Calculated properties

[DFT (PBEsol)] MoNi3Cu2Pd2 in Pm, 2 + 2 superlattice: density of states N(E) averaged over approximately E_F ± 0.4 eV = 0.974 states/eV per atom